Simulation summary

According to ωB97X-D3(BJ), an intermediate of the gas-phase reaction Ru(C2H5)Cp(CO)2 + Si(OH)(OSiH3)3 → Ru(C2H5)(OH)(CO)2 + Si(OSiH3)3(cyclo[CHCHCHCHCH]) (singlet, with both the old and the new bonds; second reactant: a molecular model of a lone silanol; surface modeled: silica) has a r(Ru–C) of the scissile bond of 2.59 angstrom, a Ru-C Mayer bond order (bond broken by the reaction) of 0.51, a r(Si–O) of the scissile bond of 1.74 angstrom, a Si-O Mayer bond order (bond broken by the reaction) of 0.95, a separation of the ruthenium and oxygen atoms between which the reaction forms a bond of 2.15 angstrom and a Mayer bond order of the Ru–O bond formed in the reaction of 0.28.